First-principles data

Ba2CuGa3Ge4 (P-4m2, no. 115), La(Ba) defect, 10% La by GGA-PBEsol (remark: doubtful) → electronic DOS in a window of about ±0.4 eV centered on the Fermi energy 0.290 states/eV per atom
Pd2Ni2AgIn5 (P3m1, no. 156), neutral Va(Ni) defect (site 2 of 2), 30-atom cell by LDA → electronic DOS in a window of about ±0.4 eV centered on the Fermi energy 0.432 states/eV per atom
Mn4RhCo3 (I4/mmm, no. 139), neutral Co(Rh) defect, 32-atom cell by LDA → electronic DOS in a window of about ±0.4 eV centered on the Fermi energy 0.956 states/eV per atom, spin polarization near the Fermi level 58.63 %, total magnetic moment per cell 63.04 Bohr magnetons, highest spin moment of any atom 2.759 Bohr magnetons
La2Ni3CuAs4 (P-4m2), Au substituting for Cu, 1 in 4 by r²SCAN → a-axis lattice constant 4.290 Å, lattice parameter c 9.511 Å, mean dopant-site bond length (CN = 4) 2.594 Å, atomic volume change ΔΩ/Ω0 1.164 %
Mg2Cd3S4Se (Imm2, no. 44), P(S) defect (site 2 of 4), 1 in 20 by vdW-DF-cx (remark: doubtful: it includes the strain energy of another functional's geometry) → ΔE_sub 2.78 eV
FeCo2Ni2 (R-3m, no. 166) by SevenNet-l3i5 (machine-learned potential) → bulk modulus 163 GPa
Pb4SnS5 (C2/m), P substituting for S (next to 5 Pb and 1 Sn), 1 in 15 by r²SCAN → a-axis lattice constant 13.89 Å, b-axis lattice constant 4.192 Å, lattice parameter c 10.27 Å, mean dopant-site bond length (CN = 6) 2.887 Å, atomic volume change ΔΩ/Ω0 -1.124 %
GaSn2Sb (I-42d, no. 122), (110)-oriented surface, 11.2 Å film by vdW-DF-cx (remark: doubtful: it includes the strain energy of another functional's geometry) → E_surf 0.67 J/m^2
perovskite SrSnO3 (Pnma, no. 62), Ta(Sn) defect, 1 in 8 by r²SCAN → a-axis lattice constant 5.760 Å, b-axis lattice constant 8.121 Å, lattice parameter c 5.744 Å, mean dopant-site bond length (CN = 6) 1.993 Å, atomic volume change ΔΩ/Ω0 1.350 %
MgY2HfO6 (P21/c, no. 14), (010)-oriented surface, 11.3 Å film by r²SCAN → conduction band minimum below the vacuum level 2.26 eV
BaEuH2Cl2 (Imma, no. 74) by vdW-DF2 → bulk modulus 37 GPa
Nb8Pd (I4/mmm, no. 139), neutral Va(Nb) defect (14-fold site), 27-atom cell, Pd-rich by r²SCAN → defect formation energy 3.04 eV